Relaxed structures from a DFT study of these cases:
- MoO2Cl2 adsorbed on a full inhibitor layer of (dimethylamino)dimethyl(3,3,3-trifluoropropyl)silane (bound by SiMe2(C2H4CF3)(NMe2) → SiC7H15NF3* + ½ H2; 2.0 per nm²) on bare Mo(110)
- the reaction MoO2Cl2 → MoO2Cl* + Cl* at a full inhibitor layer of (dimethylamino)dimethyl(3,3,3-trifluoropropyl)silane (bound by SiMe2(C2H4CF3)(NMe2) → SiC7H15NF3* + ½ H2; 2.0 per nm²) on bare Mo(110)
- MoO2Cl2 adsorbed on a full inhibitor layer of (dimethylamino)dimethyl(3,3,3-trifluoropropyl)silane (bound by SiMe2(C2H4CF3)(NMe2) → SiC7H15NF3* + ½ H2; 2.0 per nm²), less one molecule per cell, on bare Mo(110)
- the reaction MoO2Cl2 → MoO2Cl* + Cl* at a full inhibitor layer of (dimethylamino)dimethyl(3,3,3-trifluoropropyl)silane (bound by SiMe2(C2H4CF3)(NMe2) → SiC7H15NF3* + ½ H2; 2.0 per nm²), less one molecule per cell, on bare Mo(110)

They can include metastable forms and reference structures, such as a clean host or a free molecule. Learned potentials proposed many of the starting structures, and made any amorphous part.

A slab (C21Cl2F9H45Mo89N3O2Si3), relaxed in r2SCAN+rVV10 with the first 44 atoms held:
174
Lattice="12.9631 0 0 -6.1003 11.8623 0 0 0 27.5" pbc="T T F"
Mo 6.482 0 6
Mo 9.15 0.539 6
Mo 11.819 1.078 6
Mo 1.525 1.618 6
Mo 4.194 2.157 6
Mo 6.863 2.696 6
Mo 9.532 3.235 6
Mo -0.762 3.774 6
Mo 1.906 4.314 6
Mo 4.575 4.853 6
Mo 7.244 5.392 6
Mo -3.05 5.931 6
Mo -0.381 6.47 6
Mo 2.288 7.01 6
Mo 4.957 7.549 6
Mo 7.625 8.088 6
Mo -2.669 8.627 6
Mo 0 9.166 6
Mo 2.669 9.706 6
Mo 5.338 10.245 6
Mo -4.957 10.784 6
Mo -2.288 11.323 6
Mo 0 0 8.223
Mo 2.669 0.539 8.223
Mo 5.338 1.078 8.223
Mo 8.007 1.618 8.223
Mo 10.676 2.157 8.223
Mo 0.381 2.696 8.223
Mo 3.05 3.235 8.223
Mo 5.719 3.774 8.223
Mo 8.388 4.314 8.223
Mo -1.906 4.853 8.223
Mo 0.763 5.392 8.223
Mo 3.431 5.931 8.223
Mo 6.1 6.47 8.223
Mo 8.769 7.01 8.223
Mo -1.525 7.549 8.223
Mo 1.144 8.088 8.223
Mo 3.813 8.627 8.223
Mo 6.482 9.166 8.223
Mo -3.813 9.706 8.223
Mo -1.144 10.245 8.223
Mo 1.525 10.784 8.223
Mo 4.194 11.323 8.223
Mo 1.542 1.602 10.431
Mo 4.192 2.156 10.447
Mo -3.053 5.942 10.442
Mo -4.971 10.777 10.447
Mo 9.142 0.531 10.473
Mo 11.823 1.087 10.464
Mo 6.862 2.697 10.45
Mo 9.544 3.241 10.47
Mo -0.744 3.785 10.469
Mo 1.906 4.307 10.465
Mo 4.582 4.85 10.451
Mo 7.273 5.391 10.454
Mo -0.394 6.474 10.466
Mo 2.266 7 10.478
Mo 4.951 7.552 10.457
Mo 7.612 8.079 10.462
Mo -2.675 8.61 10.464
Mo 0.022 9.17 10.459
Mo 2.666 9.706 10.457
Mo 5.323 10.244 10.46
Mo -2.279 11.323 10.454
Mo 0.377 11.861 10.469
Mo 2.648 0.517 12.573
Mo 5.351 1.082 12.633
Mo 7.998 1.636 12.576
Mo 10.683 2.121 12.648
Mo 0.354 2.721 12.597
Mo 3.046 3.226 12.573
Mo 5.694 3.772 12.579
Mo 8.374 4.31 12.575
Mo -1.851 4.842 12.581
Mo 3.396 5.888 12.584
Mo 6.047 6.47 12.586
Mo -1.539 7.559 12.589
Mo 1.137 8.097 12.571
Mo 3.839 8.601 12.612
Mo 6.477 9.157 12.647
Mo -3.888 9.677 12.563
Mo -1.209 10.265 12.58
Mo 4.201 11.345 12.594
Mo 6.852 11.841 12.579
Mo 8.753 7.049 12.725
Mo 1.53 10.837 12.732
Mo 0.83 5.417 12.781
C -1.09 3.228 14.358
C 5.705 7.978 14.432
H 5.572 6.838 14.528
C -1.438 11.811 14.45
H -1.653 4.208 14.555
H -1.577 10.679 14.556
H 11.193 2.479 14.841
H 3.716 0.297 14.912
H 4.75 8.309 14.899
H 2.527 2.491 15.121
N 8.512 7.173 15.13
N 1.315 10.905 15.137
H 2.984 4.753 15.242
N 0.902 5.205 15.163
H 9.244 5.192 15.199
H 1.822 8.857 15.215
H 0.073 9.199 15.225
H 7.396 2.222 15.305
H 7.481 5.323 15.309
H -2.355 7.263 15.318
H 8.981 0.456 15.431
H 0.282 7.203 15.387
H -3.15 8.823 15.449
H -4.808 10.426 15.415
H 5.594 3.634 15.526
H -1.004 6.02 15.515
H 2.574 6.467 15.462
H 3.376 10.618 15.453
Si 0.287 3.555 15.606
C 8.422 5.777 15.63
C 1.043 9.528 15.6
H 6.091 11.45 15.571
Si 6.056 0.122 15.694
C 2.267 5.442 15.696
C -3.233 7.771 15.722
Si 7.073 8.145 15.708
H 1.376 1.356 15.804
C 0.028 6.224 15.786
C 2.597 11.32 15.764
C 1.726 2.389 15.86
C 6.715 1.839 16.074
H 4.573 2.382 16.192
C 7.532 9.915 16.156
C 5.563 2.838 16.281
H 5.336 10.078 16.353
C 6.23 10.709 16.369
H 8.487 5.729 16.722
H 1.05 9.462 16.696
H 2.292 5.324 16.786
H -3.229 7.672 16.818
H 2.136 2.558 16.863
H 10.348 3.476 16.907
H 0.142 6.243 16.874
H 2.532 11.295 16.86
H 7.302 1.745 16.996
H -2.053 5.13 17.133
H -4.86 9.868 17.09
O 3.586 8.398 17.213
H -1.196 10.388 17.244
C -0.483 3.624 17.334
H 5.984 6.497 17.261
C 6.565 7.415 17.347
C -0.696 11.355 17.334
C -1.922 4.102 17.477
C 5.589 3.496 17.63
H 4.664 0.206 17.711
F 11.175 0.369 17.739
H -0.411 2.603 17.722
F 4.597 4.413 17.743
C 6.162 11.428 17.683
F 0.377 0.352 17.908
F 6.748 4.139 17.867
H 5.947 8.143 17.872
H 0.176 4.224 17.975
H 7.427 7.21 17.988
H 0.08 11.27 18.098
F 5.419 2.612 18.631
O 1.452 7.248 18.61
Mo 2.852 8.195 18.738
F 6.08 10.581 18.726
C 10.559 4.086 18.905
F 9.296 4.561 18.992
F 10.554 2.848 19.429
Cl 2.361 10.239 19.605
F -1.64 4.855 19.703
Cl 4.305 7.237 20.183

A slab (C21Cl2F9H45Mo89N3O2Si3), relaxed in r2SCAN+rVV10 with the first 44 atoms held:
174
Lattice="12.9631 0 0 -6.1003 11.8623 0 0 0 27.5" pbc="T T F"
Mo 6.482 0 6
Mo 9.15 0.539 6
Mo 11.819 1.078 6
Mo 1.525 1.618 6
Mo 4.194 2.157 6
Mo 6.863 2.696 6
Mo 9.532 3.235 6
Mo -0.762 3.774 6
Mo 1.906 4.314 6
Mo 4.575 4.853 6
Mo 7.244 5.392 6
Mo -3.05 5.931 6
Mo -0.381 6.47 6
Mo 2.288 7.01 6
Mo 4.957 7.549 6
Mo 7.625 8.088 6
Mo -2.669 8.627 6
Mo 0 9.166 6
Mo 2.669 9.706 6
Mo 5.338 10.245 6
Mo -4.957 10.784 6
Mo -2.288 11.323 6
Mo 0 0 8.223
Mo 2.669 0.539 8.223
Mo 5.338 1.078 8.223
Mo 8.007 1.618 8.223
Mo 10.676 2.157 8.223
Mo 0.381 2.696 8.223
Mo 3.05 3.235 8.223
Mo 5.719 3.774 8.223
Mo 8.388 4.314 8.223
Mo -1.906 4.853 8.223
Mo 0.763 5.392 8.223
Mo 3.431 5.931 8.223
Mo 6.1 6.47 8.223
Mo 8.769 7.01 8.223
Mo -1.525 7.549 8.223
Mo 1.144 8.088 8.223
Mo 3.813 8.627 8.223
Mo 6.482 9.166 8.223
Mo -3.813 9.706 8.223
Mo -1.144 10.245 8.223
Mo 1.525 10.784 8.223
Mo 4.194 11.323 8.223
Mo 1.543 1.6 10.431
Mo 4.192 2.157 10.447
Mo -3.054 5.943 10.441
Mo 6.477 0 10.467
Mo 9.142 0.533 10.471
Mo 11.825 1.086 10.467
Mo 6.861 2.696 10.451
Mo 9.546 3.24 10.47
Mo -0.745 3.784 10.468
Mo 1.907 4.307 10.464
Mo 4.58 4.849 10.453
Mo 7.275 5.388 10.451
Mo -0.393 6.474 10.465
Mo 2.266 7.002 10.478
Mo 4.952 7.553 10.455
Mo 7.61 8.079 10.464
Mo -2.676 8.61 10.462
Mo 0.023 9.17 10.458
Mo 2.666 9.708 10.455
Mo 5.325 10.244 10.465
Mo -4.973 10.777 10.456
Mo -2.28 11.322 10.455
Mo 2.65 0.516 12.573
Mo 5.351 1.082 12.633
Mo 8 1.638 12.577
Mo 10.684 2.123 12.65
Mo 0.353 2.726 12.591
Mo 3.042 3.224 12.578
Mo 5.692 3.771 12.582
Mo 8.372 4.31 12.573
Mo -1.852 4.842 12.579
Mo 3.39 5.884 12.585
Mo 6.046 6.465 12.578
Mo -1.542 7.56 12.585
Mo 1.136 8.102 12.57
Mo 3.843 8.6 12.609
Mo -3.886 9.673 12.565
Mo -1.211 10.267 12.575
Mo 4.202 11.345 12.594
Mo 6.852 11.843 12.592
Mo 8.754 7.05 12.725
Mo 6.476 9.154 12.659
Mo 1.531 10.839 12.724
Mo 0.823 5.427 12.774
C -1.061 3.233 14.358
C 5.676 7.937 14.422
H 5.509 6.794 14.486
C -1.435 11.811 14.454
H -1.617 4.215 14.55
H -1.582 10.68 14.552
H 11.227 2.489 14.845
H 3.72 0.297 14.919
H 4.721 8.27 14.891
H 2.654 2.691 15.068
N 8.523 7.168 15.137
N 1.309 10.883 15.123
H 2.972 4.931 15.217
N 0.866 5.256 15.152
H 9.445 5.273 15.212
H 1.782 8.825 15.154
H 0.039 9.199 15.19
H 7.421 2.161 15.273
H 7.679 5.223 15.276
H -2.351 7.41 15.306
H 8.993 0.408 15.438
H 0.121 7.215 15.353
H -3.258 8.912 15.42
H -5.326 10.411 15.447
H 3.365 10.565 15.416
H -1.088 5.96 15.521
H 2.459 6.611 15.476
Si 0.338 3.573 15.587
H 5.782 3.725 15.624
C 8.561 5.766 15.628
C 1.019 9.503 15.561
Si 6.06 0.103 15.7
H 1.598 1.454 15.739
C 2.215 5.566 15.686
C -3.261 7.86 15.708
Si 7.011 8.019 15.735
C 1.863 2.51 15.805
C -0.064 6.228 15.771
C 2.597 11.269 15.752
F 12.291 0.62 16.02
H 4.639 2.467 16.017
C 6.749 1.812 16.067
C 5.631 2.85 16.269
C 7.356 9.781 16.3
H 5.193 10.117 16.337
H 8.598 5.713 16.721
H 1.036 9.411 16.654
H 2.271 2.707 16.805
H 2.255 5.424 16.774
H -3.24 7.778 16.805
H 2.54 11.22 16.847
H 0.061 6.273 16.857
H 7.359 1.732 16.974
H 10.475 3.201 16.994
H 6.125 6.082 17.019
H -4.788 9.814 17.024
C 6.075 10.311 16.952
H -2.109 4.918 17.099
O 3.439 8.293 17.245
H -1.145 10.316 17.222
C 6.104 11.788 17.188
C -0.378 3.614 17.342
C 6.458 7.092 17.252
C -0.689 11.303 17.328
C -1.857 3.936 17.503
H 4.637 0.119 17.695
C 5.538 3.356 17.68
H 5.603 7.604 17.689
F 11.092 0.367 17.804
H -0.176 2.632 17.778
F 4.552 4.277 17.797
F 0.294 0.308 17.939
H 0.223 4.319 17.931
H 5.895 9.842 17.921
H 7.234 7.015 18.019
F 6.679 3.94 18.092
H 0.078 11.243 18.104
F 5.261 2.377 18.563
O 1.161 7.392 18.629
Mo 2.665 8.167 18.76
C 10.662 3.965 18.942
F 9.345 4.259 19.033
F 10.849 2.788 19.562
Cl 2.436 10.257 19.642
F -1.64 4.901 19.652
Cl 4.027 7.055 20.194

A slab (C21Cl2F9H45Mo89N3O2Si3, net moment 0.5 μB), relaxed in r2SCAN+rVV10 with the first 44 atoms held:
174
Lattice="12.9631 0 0 -6.1003 11.8623 0 0 0 27.5" pbc="T T F"
Mo 6.482 0 6
Mo 9.15 0.539 6
Mo 11.819 1.078 6
Mo 1.525 1.618 6
Mo 4.194 2.157 6
Mo 6.863 2.696 6
Mo 9.532 3.235 6
Mo -0.762 3.774 6
Mo 1.906 4.314 6
Mo 4.575 4.853 6
Mo 7.244 5.392 6
Mo -3.05 5.931 6
Mo -0.381 6.47 6
Mo 2.288 7.01 6
Mo 4.957 7.549 6
Mo 7.625 8.088 6
Mo -2.669 8.627 6
Mo 0 9.166 6
Mo 2.669 9.706 6
Mo 5.338 10.245 6
Mo -4.957 10.784 6
Mo -2.288 11.323 6
Mo 0 0 8.223
Mo 2.669 0.539 8.223
Mo 5.338 1.078 8.223
Mo 8.007 1.618 8.223
Mo 10.676 2.157 8.223
Mo 0.381 2.696 8.223
Mo 3.05 3.235 8.223
Mo 5.719 3.774 8.223
Mo 8.388 4.314 8.223
Mo -1.906 4.853 8.223
Mo 0.763 5.392 8.223
Mo 3.431 5.931 8.223
Mo 6.1 6.47 8.223
Mo 8.769 7.01 8.223
Mo -1.525 7.549 8.223
Mo 1.144 8.088 8.223
Mo 3.813 8.627 8.223
Mo 6.482 9.166 8.223
Mo -3.813 9.706 8.223
Mo -1.144 10.245 8.223
Mo 1.525 10.784 8.223
Mo 4.194 11.323 8.223
Mo 1.542 1.602 10.428
Mo 4.192 2.156 10.447
Mo 6.862 2.697 10.45
Mo -3.053 5.943 10.442
Mo -4.97 10.778 10.449
Mo 6.476 -0.001 10.468
Mo 9.14 0.532 10.474
Mo 11.823 1.087 10.465
Mo 9.544 3.242 10.471
Mo -0.745 3.785 10.469
Mo 1.906 4.307 10.464
Mo 4.582 4.85 10.452
Mo 7.274 5.391 10.454
Mo -0.394 6.474 10.465
Mo 2.266 7.001 10.479
Mo 4.951 7.553 10.457
Mo 7.611 8.08 10.462
Mo -2.675 8.61 10.464
Mo 0.023 9.17 10.46
Mo 2.665 9.707 10.455
Mo 5.322 10.244 10.462
Mo -2.28 11.322 10.455
Mo 2.65 0.518 12.577
Mo 5.349 1.082 12.631
Mo 7.998 1.639 12.577
Mo 10.684 2.121 12.649
Mo 0.352 2.721 12.597
Mo 3.043 3.224 12.572
Mo 5.692 3.773 12.579
Mo 8.373 4.313 12.575
Mo -1.852 4.843 12.582
Mo 3.394 5.888 12.585
Mo 6.045 6.469 12.583
Mo -1.541 7.558 12.589
Mo 1.136 8.1 12.571
Mo 3.841 8.601 12.613
Mo 6.475 9.157 12.647
Mo -3.887 9.676 12.563
Mo -1.209 10.265 12.58
Mo 4.201 11.346 12.594
Mo 6.855 11.844 12.578
Mo 8.753 7.054 12.727
Mo 1.529 10.839 12.731
Mo 0.828 5.418 12.776
C -1.081 3.229 14.36
C 5.691 7.97 14.426
C -1.441 11.815 14.448
H 5.557 6.829 14.52
H -1.652 4.204 14.555
H -1.577 10.683 14.557
H 11.209 2.477 14.847
H 3.713 0.299 14.913
H 4.738 8.296 14.902
H 2.553 2.553 15.113
N 0.899 5.224 15.147
N 8.503 7.166 15.12
N 1.312 10.911 15.129
H 2.989 4.803 15.217
H 9.235 5.182 15.177
H 1.804 8.858 15.203
H 0.057 9.214 15.225
H 7.407 2.22 15.278
H 7.471 5.315 15.294
H 8.985 0.455 15.422
H -2.368 7.237 15.359
H 0.248 7.215 15.352
H -3.149 8.81 15.434
H -4.83 10.422 15.419
H 3.374 10.614 15.441
H 5.639 3.671 15.506
H -1.017 6.011 15.5
H 2.552 6.51 15.453
H 6.032 11.389 15.549
Si 0.298 3.572 15.605
C 8.414 5.766 15.613
C 1.033 9.536 15.593
Si 6.058 0.132 15.691
C 2.262 5.478 15.678
C -3.249 7.765 15.727
Si 7.059 8.133 15.703
H 1.42 1.383 15.767
C 1.751 2.421 15.845
C 0.013 6.236 15.765
C 2.598 11.319 15.755
C 6.723 1.85 16.052
H 4.586 2.419 16.116
C 5.578 2.86 16.244
C 7.512 9.902 16.154
H 5.319 10.039 16.414
C 6.203 10.685 16.372
H 8.483 5.712 16.704
H 1.046 9.468 16.687
H 2.293 5.353 16.767
H -3.272 7.689 16.824
H 2.155 2.577 16.853
H 10.37 3.462 16.905
H 0.132 6.271 16.852
H 2.535 11.292 16.85
H 7.312 1.768 16.974
H -2.059 5.126 17.128
O 3.595 8.399 17.148
H -4.882 9.852 17.09
H -1.185 10.4 17.249
C -0.464 3.647 17.334
H 5.977 6.481 17.259
C 6.559 7.398 17.34
C -0.688 11.369 17.334
C -1.911 4.102 17.474
C 5.572 3.497 17.604
H 4.673 0.219 17.711
F 11.191 0.409 17.707
H -0.375 2.632 17.732
F 4.581 4.415 17.703
C 6.169 11.456 17.658
F 0.396 0.38 17.825
F 6.727 4.13 17.879
H 5.943 8.122 17.871
H 0.186 4.265 17.966
H 7.426 7.191 17.976
H 0.093 11.287 18.094
O 1.388 7.307 18.539
F 5.372 2.599 18.586
Mo 2.825 8.206 18.664
F 6.108 10.651 18.733
C 10.568 4.08 18.901
F 9.294 4.53 18.982
F 10.586 2.844 19.428
Cl 2.408 10.266 19.554
F -1.649 4.868 19.697
Cl 4.241 7.224 20.142

A slab (C21Cl2F9H45Mo89N3O2Si3), relaxed in r2SCAN+rVV10 with the first 44 atoms held:
174
Lattice="12.9631 0 0 -6.1003 11.8623 0 0 0 27.5" pbc="T T F"
Mo 6.482 0 6
Mo 9.15 0.539 6
Mo 11.819 1.078 6
Mo 1.525 1.618 6
Mo 4.194 2.157 6
Mo 6.863 2.696 6
Mo 9.532 3.235 6
Mo -0.762 3.774 6
Mo 1.906 4.314 6
Mo 4.575 4.853 6
Mo 7.244 5.392 6
Mo -3.05 5.931 6
Mo -0.381 6.47 6
Mo 2.288 7.01 6
Mo 4.957 7.549 6
Mo 7.625 8.088 6
Mo -2.669 8.627 6
Mo 0 9.166 6
Mo 2.669 9.706 6
Mo 5.338 10.245 6
Mo -4.957 10.784 6
Mo -2.288 11.323 6
Mo 0 0 8.223
Mo 2.669 0.539 8.223
Mo 5.338 1.078 8.223
Mo 8.007 1.618 8.223
Mo 10.676 2.157 8.223
Mo 0.381 2.696 8.223
Mo 3.05 3.235 8.223
Mo 5.719 3.774 8.223
Mo 8.388 4.314 8.223
Mo -1.906 4.853 8.223
Mo 0.763 5.392 8.223
Mo 3.431 5.931 8.223
Mo 6.1 6.47 8.223
Mo 8.769 7.01 8.223
Mo -1.525 7.549 8.223
Mo 1.144 8.088 8.223
Mo 3.813 8.627 8.223
Mo 6.482 9.166 8.223
Mo -3.813 9.706 8.223
Mo -1.144 10.245 8.223
Mo 1.525 10.784 8.223
Mo 4.194 11.323 8.223
Mo 1.547 1.614 10.425
Mo 6.851 2.681 10.446
Mo 7.274 5.375 10.448
Mo -3.043 5.943 10.449
Mo -0.398 6.479 10.428
Mo 2.274 7.01 10.445
Mo 7.638 8.1 10.441
Mo -2.664 8.612 10.448
Mo 2.648 9.742 10.422
Mo 6.466 0.001 10.472
Mo 9.134 0.538 10.468
Mo 11.83 1.082 10.486
Mo 4.21 2.158 10.457
Mo 9.538 3.224 10.468
Mo -0.758 3.771 10.473
Mo 1.908 4.311 10.467
Mo 4.586 4.838 10.497
Mo 4.963 7.553 10.459
Mo 0.01 9.164 10.462
Mo 5.308 10.246 10.468
Mo -4.968 10.766 10.463
Mo -2.285 11.313 10.455
Mo 8.402 4.286 12.533
Mo 0.055 0.065 12.558
Mo 2.659 0.582 12.589
Mo 5.345 1.099 12.633
Mo 7.985 1.62 12.597
Mo 10.632 2.071 12.643
Mo 2.919 3.181 12.599
Mo -1.812 4.796 12.572
Mo 0.802 5.402 12.581
Mo 6.216 6.504 12.582
Mo -1.514 7.566 12.614
Mo 1.11 8.087 12.572
Mo 3.729 8.62 12.573
Mo -3.904 9.722 12.621
Mo -1.249 10.27 12.59
Mo 0.292 2.657 12.719
Mo 5.676 3.8 12.686
Mo 8.807 6.994 12.672
Mo 1.499 10.804 12.686
Mo 4.244 11.27 12.689
Mo 3.478 5.971 12.765
Mo 6.5 9.156 12.794
O 5.145 5.392 13.978
O 4.81 9.648 14.042
Mo 4.83 7.535 14.435
C -1.18 3.11 14.45
Cl 2.264 4.73 14.524
C -1.395 11.804 14.483
H 10.782 2.586 14.637
H -1.448 4.194 14.638
H -1.767 6.358 14.606
C 7.831 9.618 14.619
H -4.292 10.386 14.594
H -1.589 10.68 14.574
H -1.98 8.135 14.867
H 3.787 0.332 14.959
H 9.342 4.878 15.034
H 7.728 1.94 15.119
N 9.217 6.988 15.069
H 1.609 8.647 15.055
H 7.043 10.236 15.073
N 1.3 10.75 15.115
C -2.29 7.132 15.212
H 6.361 3.749 15.276
H -0.093 9.147 15.254
H 9.089 0.141 15.414
H 4.997 2.693 15.527
H 7.744 5.521 15.456
C 0.935 9.374 15.536
H 0.171 0.278 15.565
C 8.814 5.661 15.597
H 3.311 10.266 15.572
Si 6.145 0.072 15.673
H 11.396 0.316 15.79
C 2.593 11.057 15.787
H 2.018 1.286 15.91
C 6.961 1.751 15.888
C 5.992 2.939 15.913
Si 8.337 8.364 15.885
C 12.341 0.692 16.191
Si -0.503 2.554 16.164
H 3.089 2.651 16.216
H -1.929 7.006 16.236
H 6.327 6.941 16.456
Cl 3.633 7.413 16.487
C 2.213 2.112 16.596
H 1.059 9.24 16.616
H -2.506 9.518 16.573
N 1.073 2.993 16.679
H 9.055 5.55 16.659
H 7.505 1.695 16.835
H 9.245 2.989 16.941
H 2.463 11.111 16.877
C 6.993 7.652 16.95
C -3.487 9.373 17.034
H -3.953 10.366 16.98
H 12.475 0.305 17.206
F 4.875 4.53 17.233
H 2.254 4.649 17.234
C 5.799 3.555 17.268
H 10.045 1.501 17.438
H -1.778 4.348 17.396
H 0.525 4.884 17.44
H 6.363 8.448 17.354
C -0.498 11.45 17.403
C -1.632 3.269 17.502
C 1.327 4.149 17.526
H -0.816 10.411 17.483
H 2.482 1.697 17.581
C 9.979 2.575 17.635
H 4.762 0.221 17.699
F 6.942 4.118 17.728
H 7.426 7.106 17.794
H 0.297 11.617 18.135
F 5.402 2.663 18.2
F -1.208 8.017 18.295
H -1.069 3.134 18.432
F -2.948 6.726 18.387
C -3.322 9.069 18.526
H 1.418 3.864 18.584
C -2.44 7.898 18.847
C 9.409 2.701 19.023
H -4.283 8.876 19.006
H -2.871 9.923 19.04
F 8.228 2.049 19.137
F 9.201 3.979 19.382
F 10.23 2.162 19.95
F -2.266 7.751 20.167

A slab (C14Cl2F6H30Mo89N2O2Si2), relaxed in r2SCAN+rVV10 with the first 44 atoms held:
147
Lattice="12.9631 0 0 -6.1003 11.8623 0 0 0 25" pbc="T T F"
Mo 6.482 0 6
Mo 9.15 0.539 6
Mo 11.819 1.078 6
Mo 1.525 1.618 6
Mo 4.194 2.157 6
Mo 6.863 2.696 6
Mo 9.532 3.235 6
Mo -0.762 3.774 6
Mo 1.906 4.314 6
Mo 4.575 4.853 6
Mo 7.244 5.392 6
Mo -3.05 5.931 6
Mo -0.381 6.47 6
Mo 2.288 7.01 6
Mo 4.957 7.549 6
Mo 7.625 8.088 6
Mo -2.669 8.627 6
Mo 0 9.166 6
Mo 2.669 9.706 6
Mo 5.338 10.245 6
Mo -4.957 10.784 6
Mo -2.288 11.323 6
Mo 0 0 8.223
Mo 2.669 0.539 8.223
Mo 5.338 1.078 8.223
Mo 8.007 1.618 8.223
Mo 10.676 2.157 8.223
Mo 0.381 2.696 8.223
Mo 3.05 3.235 8.223
Mo 5.719 3.774 8.223
Mo 8.388 4.314 8.223
Mo -1.906 4.853 8.223
Mo 0.763 5.392 8.223
Mo 3.431 5.931 8.223
Mo 6.1 6.47 8.223
Mo 8.769 7.01 8.223
Mo -1.525 7.549 8.223
Mo 1.144 8.088 8.223
Mo 3.813 8.627 8.223
Mo 6.482 9.166 8.223
Mo -3.813 9.706 8.223
Mo -1.144 10.245 8.223
Mo 1.525 10.784 8.223
Mo 4.194 11.323 8.223
Mo 4.204 2.136 10.434
Mo 6.859 2.699 10.448
Mo 9.91 5.919 10.441
Mo -0.41 6.492 10.435
Mo 2.288 7.017 10.445
Mo 5.326 10.247 10.441
Mo 9.132 0.524 10.455
Mo 11.822 1.074 10.458
Mo 1.526 1.611 10.486
Mo 9.529 3.238 10.451
Mo -0.761 3.782 10.474
Mo 1.897 4.309 10.473
Mo 4.589 4.855 10.458
Mo 7.262 5.396 10.461
Mo 4.957 7.542 10.466
Mo 7.618 8.076 10.466
Mo -2.678 8.615 10.468
Mo 0.018 9.191 10.469
Mo 2.663 9.693 10.467
Mo -4.96 10.767 10.456
Mo -2.29 11.32 10.465
Mo 0.377 11.85 10.471
Mo -1.571 7.583 12.528
Mo 5.369 1.07 12.619
Mo 7.978 1.613 12.575
Mo 10.638 2.064 12.554
Mo 3.135 3.264 12.605
Mo 5.723 3.77 12.595
Mo 8.429 4.298 12.577
Mo -1.871 4.742 12.639
Mo 0.74 5.508 12.561
Mo 6.049 6.462 12.617
Mo 1.179 8.09 12.629
Mo 3.815 8.584 12.557
Mo -3.879 9.727 12.571
Mo -1.227 10.299 12.618
Mo 4.179 11.288 12.604
Mo 6.786 11.767 12.565
Mo 2.553 0.552 12.7
Mo 3.415 5.863 12.674
Mo 8.82 6.983 12.703
Mo 6.501 9.085 12.691
Mo 1.549 10.811 12.726
Mo 0.363 2.601 12.777
O -0.281 4.262 13.931
O 2.079 2.127 13.994
Mo 1.716 4.172 14.517
C -1.194 11.817 14.54
C 6.085 7.913 14.591
H 5.848 6.801 14.675
H -1.361 10.7 14.676
Cl 1.166 6.609 14.934
H 3.996 0.355 15.014
H 9.247 4.817 15.008
H 7.507 2.319 15.14
N 8.84 6.899 15.076
H 5.197 8.334 15.093
N 1.617 10.994 15.141
H 9.231 0.634 15.242
H -2.05 6.508 15.24
H -2.475 8.233 15.248
H -3.992 10.053 15.209
H 3.72 10.822 15.227
H 7.538 5.228 15.292
H 2.273 9 15.303
H 0.519 9.2 15.432
H 6.833 11.13 15.357
C 8.565 5.513 15.527
C -2.778 7.245 15.599
C 2.931 11.49 15.609
Si 6.337 0.173 15.725
Si 7.558 8.02 15.731
C 1.481 9.633 15.708
H 5.872 3.756 15.913
C 7.023 1.891 16.03
C -4.638 9.711 16.033
C 7.273 10.784 16.303
F 2.108 0.575 16.428
H 4.952 2.457 16.603
C 5.961 2.874 16.555
Cl 2.807 4.079 16.567
H 8.733 5.403 16.601
H -2.759 7.224 16.698
H 2.993 11.48 16.707
H 7.818 1.777 16.773
H 1.569 9.647 16.8
H -3.988 9.601 16.91
H 6.449 10.426 16.927
C 0.977 0.126 17.007
F 0.101 1.149 17.023
H -0.761 10.409 17.337
H 6.494 6.484 17.403
C 7.068 7.411 17.434
C -0.334 11.413 17.398
H 4.978 0.213 17.766
C 6.285 3.351 17.944
H 6.435 8.161 17.916
F 7.52 3.913 18.017
H 7.929 7.252 18.089
H 0.457 11.407 18.152
F -4.812 11.712 18.293
F 5.419 4.273 18.388
F 6.283 2.338 18.838
